According to DFT (PBEsol), S interface diffusion at the Cu(111) ∥ α-quartz SiO₂(0001) CSL interface (O-terminated) (matched at 4:1 surface cells, rotated by 0°, SiO2 strained by 2.8% and 2.8%) (remark: the same calculation in r2SCAN missed its lab check; an idealized interface) has a vacancy-mediated migration barrier of substitutional S on Cu sites along [1̄01], as an S–vacancy pair of 1.33 eV and a vacancy-mediated migration barrier of substitutional S on Cu sites along [12̄1], as an S–vacancy pair of 1.33 eV.